DFT results

Formula & System & Functional & Remark & Result \\
\hline
amorphous multicomponent oxide with In, Ga and Zn cations in a mole ratio of 3:1:2 & O atom (neighbours Ga at 1.82 Å (which has 4 O), In at 2.11 Å (5 O), Zn at 2.18 Å (4 O), In at 2.22 Å (6 O); 1.58 Å from the defect) at an O vacancy (charge +2; the missing O was bonded to 1 In, 2 Ga and 1 Zn; nearest metals Zn at 2.0 Å, In at 2.1 Å, Ga at 2.2 Å, Ga at 2.3 Å and In at 3.7 Å), broadening of 1 eV, energy axis shifted so the ZnO peak matches experiment & LAK with a full core hole on r²SCAN geometries & not checked against measurements; a learned potential made the glass; includes a lasting rearrangement of the glass & peak cross-section of the O K-edge absorption (1st of 3 peaks) 1.05 Mb; peak cross-section of the O K-edge absorption (2nd of 3 peaks) 0.68 Mb; peak cross-section of the O K-edge absorption (3rd of 3 peaks) 0.75 Mb \\
amorphous multicomponent oxide with In, Ga and Zn cations in a mole ratio of 1:1:2 & O atom (neighbours Ga at 1.80 Å (which has 4 O), Zn at 1.92 Å (4 O), In at 2.08 Å (5 O)), quenched sample no. 2, free of defects, convolved with a 1 eV broadening function, energies calibrated on the observed peak of ZnO & r²SCAN with a full core hole & not checked against measurements; a learned potential made the glass & peak cross-section of the O K-edge absorption (the only peak) 1.27 Mb \\
amorphous oxide of In and Zn in the atomic ratio 1:1 & O atom (neighbours Zn at 1.93 Å (which has 5 O), Zn at 1.98 Å (4 O), Zn at 2.01 Å (4 O), In at 2.25 Å (6 O)), quenched sample no. 3, free of defects, convolved with a 1 eV broadening function, energies calibrated on the observed peak of ZnO & r²SCAN with a full core hole & not checked against measurements; a learned potential made the glass & peak cross-section of the O K-edge absorption (1st of 3 peaks) 0.95 Mb; peak cross-section of the O K-edge absorption (2nd of 3 peaks) 0.97 Mb; peak cross-section of the O K-edge absorption (3rd of 3 peaks) 0.42 Mb \\
InGaZnO$_{4}$ in a low-density amorphous state at 5.53 g/cm³ & O atom (neighbours Ga at 1.85 Å (which has 4 O), Ga at 1.88 Å (4 O), Ga at 1.93 Å (4 O)), quenched sample no. 3, free of defects, convolved with a 1 eV broadening function, energies calibrated on the observed peak of ZnO & r²SCAN with a full core hole & not checked against measurements; a learned potential made the glass & peak cross-section of the O K-edge absorption (1st of 2 peaks) 0.98 Mb; peak cross-section of the O K-edge absorption (2nd of 2 peaks) 1.11 Mb \\
amorphous multicomponent oxide with In, Ga and Zn cations in a mole ratio of 5:1:3 & O atom (neighbours Zn at 1.94 Å (which has 4 O), Zn at 1.98 Å (4 O), Zn at 2.01 Å (4 O), In at 2.28 Å (6 O)), 1 eV broadening applied, energies calibrated with the experimental ZnO peak, for defect-free quenched realization 2 after reorganising to a lower-energy structure & r²SCAN with half a core hole & not checked against measurements; a learned potential made the glass & peak cross-section of the O K-edge absorption (1st of 3 peaks) 0.93 Mb; peak cross-section of the O K-edge absorption (2nd of 3 peaks) 1.14 Mb; peak cross-section of the O K-edge absorption (3rd of 3 peaks) 0.67 Mb \\
amorphous multicomponent oxide with In, Ga and Zn cations in a mole ratio of 4:2:3 & O atom (neighbours Ga at 1.86 Å (which has 4 O), Ga at 1.87 Å (4 O), In at 2.18 Å (6 O)), quenched sample no. 3, free of defects, convolved with a 1 eV broadening function, energies calibrated on the observed peak of ZnO & r²SCAN with a full core hole & not checked against measurements; a learned potential made the glass & peak cross-section of the O K-edge absorption (1st of 3 peaks) 1.03 Mb; peak cross-section of the O K-edge absorption (2nd of 3 peaks) 1.08 Mb; peak cross-section of the O K-edge absorption (3rd of 3 peaks) 0.39 Mb \\
amorphous In-Ga oxide (In:Ga = 3:1) & O atom (neighbours Ga at 1.86 Å (which has 5 O), In at 2.07 Å (5 O), In at 2.17 Å (6 O)), defect-free, quenched sample 4, 1 eV broadening, energy scale calibrated to ZnO's measured peak & LAK with a full core hole on r²SCAN geometries & not checked against measurements; a learned potential made the glass & peak cross-section of the O K-edge absorption (1st of 4 peaks) 0.86 Mb; peak cross-section of the O K-edge absorption (2nd of 4 peaks) 0.91 Mb; peak cross-section of the O K-edge absorption (3rd of 4 peaks) 0.68 Mb; peak cross-section of the O K-edge absorption (4th of 4 peaks) 0.56 Mb \\
amorphous multicomponent oxide with In, Ga and Zn cations in a mole ratio of 1:3:2 & O atom (neighbours Ga at 1.81 Å (which has 4 O), Zn at 1.96 Å (4 O), In at 2.11 Å (5 O)), quenched sample no. 2, free of defects, convolved with a 1 eV broadening function, energies calibrated on the observed peak of ZnO & r²SCAN with half a core hole & not checked against measurements; a learned potential made the glass & peak cross-section of the O K-edge absorption (1st of 4 peaks) 0.84 Mb; peak cross-section of the O K-edge absorption (2nd of 4 peaks) 1.04 Mb; peak cross-section of the O K-edge absorption (3rd of 4 peaks) 1.05 Mb; peak cross-section of the O K-edge absorption (4th of 4 peaks) 0.93 Mb \\
amorphous In-Ga oxide (In:Ga = 1:1) & O atom (neighbours Ga at 1.89 Å (which has 4 O), Ga at 2.09 Å (5 O), In at 2.16 Å (6 O), In at 2.21 Å (5 O)), defect-free, quenched sample 3, 1 eV broadening, energy scale calibrated to ZnO's measured peak & r²SCAN with half a core hole & not checked against measurements; a learned potential made the glass & peak cross-section of the O K-edge absorption (1st of 4 peaks) 0.87 Mb; peak cross-section of the O K-edge absorption (2nd of 4 peaks) 0.94 Mb; peak cross-section of the O K-edge absorption (3rd of 4 peaks) 1.11 Mb; peak cross-section of the O K-edge absorption (4th of 4 peaks) 0.44 Mb \\
non-crystalline Ga$_{2}$O$_{3}$ & O atom (neighbours Ga at 1.86 Å (which has 4 O), Ga at 1.87 Å (5 O), Ga at 1.93 Å (5 O)), quenched sample no. 4, free of defects, convolved with a 1 eV broadening function, energies calibrated on the observed peak of ZnO & LAK with a full core hole on r²SCAN geometries & not checked against measurements; a learned potential made the glass & peak cross-section of the O K-edge absorption (1st of 3 peaks) 1.58 Mb; peak cross-section of the O K-edge absorption (2nd of 3 peaks) 0.65 Mb; peak cross-section of the O K-edge absorption (3rd of 3 peaks) 0.77 Mb \\
amorphous In-Ga-Zn oxide (In:Ga:Zn = 3:1:1) & O atom (neighbours Ga at 1.86 Å (which has 4 O), In at 2.09 Å (5 O), In at 2.17 Å (6 O), In at 2.60 Å (6 O)), defect-free, quenched sample 3, 1 eV broadening, energy scale calibrated to ZnO's measured peak & r²SCAN with half a core hole & not checked against measurements; a learned potential made the glass & peak cross-section of the O K-edge absorption (1st of 4 peaks) 0.78 Mb; peak cross-section of the O K-edge absorption (2nd of 4 peaks) 1.20 Mb; peak cross-section of the O K-edge absorption (3rd of 4 peaks) 0.86 Mb; peak cross-section of the O K-edge absorption (4th of 4 peaks) 0.43 Mb \\
amorphous multicomponent oxide with In, Ga and Zn cations in a mole ratio of 1:2:1 & O atom (of a hydroxyl; neighbours Ga at 1.87 Å (which has 4 O), In at 2.13 Å (5 O); H at 1.001 Å; 1.0 Å from the defect) at interstitial H (charge +1; as a hydroxyl; nearest metals In at 2.5 Å, Ga at 2.5 Å, In at 2.6 Å, Ga at 3.0 Å and Ga at 3.0 Å), broadening of 1 eV, energy axis shifted so the ZnO peak matches experiment & r²SCAN with a full core hole & not checked against measurements; a learned potential made the glass; includes a lasting rearrangement of the glass & peak cross-section of the O K-edge absorption (1st of 2 peaks) 0.79 Mb; peak cross-section of the O K-edge absorption (2nd of 2 peaks) 1.27 Mb \\
amorphous multicomponent oxide with In, Ga and Zn cations in a mole ratio of 10:1:1 & mean spectrum of 8 random O atoms, quenched sample no. 4, free of defects, convolved with a 1 eV broadening function, energies calibrated on the observed peak of ZnO & r²SCAN with a full core hole & not checked against measurements; a learned potential made the glass & peak cross-section of the O K-edge absorption (1st of 3 peaks) 0.92 Mb; peak cross-section of the O K-edge absorption (2nd of 3 peaks) 0.65 Mb; peak cross-section of the O K-edge absorption (3rd of 3 peaks) 0.67 Mb \\
amorphous multicomponent oxide with In, Ga and Zn cations in a mole ratio of 5:1:6 & O atom (neighbours Zn at 1.94 Å (which has 5 O), In at 2.04 Å (6 O), In at 2.18 Å (4 O); 3.98 Å from the defect) at an O vacancy (charge 0; the missing O was bonded to 2 In, 1 Ga and 1 Zn; nearest metals Ga at 1.6 Å, In at 1.8 Å, Zn at 2.3 Å, In at 2.7 Å and In at 3.5 Å), broadening of 1 eV, energy axis shifted so the ZnO peak matches experiment & r²SCAN with a full core hole & not checked against measurements; a learned potential made the glass & peak cross-section of the O K-edge absorption (1st of 4 peaks) 0.81 Mb; peak cross-section of the O K-edge absorption (2nd of 4 peaks) 0.79 Mb; peak cross-section of the O K-edge absorption (3rd of 4 peaks) 0.57 Mb; peak cross-section of the O K-edge absorption (4th of 4 peaks) 0.53 Mb \\
amorphous multicomponent oxide with In, Ga and Zn cations in a mole ratio of 2:1:1 & O atom (neighbours Ga at 1.85 Å (which has 5 O), In at 2.08 Å (6 O), In at 2.13 Å (6 O)), quenched sample no. 2, free of defects, convolved with a 1 eV broadening function, energies calibrated on the observed peak of ZnO & LAK with a full core hole on r²SCAN geometries & not checked against measurements; a learned potential made the glass & peak cross-section of the O K-edge absorption (1st of 3 peaks) 1.06 Mb; peak cross-section of the O K-edge absorption (2nd of 3 peaks) 0.76 Mb; peak cross-section of the O K-edge absorption (3rd of 3 peaks) 0.76 Mb \\
amorphous multicomponent oxide with In, Ga and Zn cations in a mole ratio of 1:1:4 & O atom (neighbours Ga at 1.81 Å (which has 4 O), Zn at 1.86 Å (4 O), Zn at 2.03 Å (5 O)), quenched sample no. 1, free of defects, convolved with a 1 eV broadening function, energies calibrated on the observed peak of ZnO & r²SCAN with half a core hole & not checked against measurements; a learned potential made the glass & peak cross-section of the O K-edge absorption (1st of 4 peaks) 1.22 Mb; peak cross-section of the O K-edge absorption (2nd of 4 peaks) 0.97 Mb; peak cross-section of the O K-edge absorption (3rd of 4 peaks) 0.53 Mb; peak cross-section of the O K-edge absorption (4th of 4 peaks) 0.52 Mb \\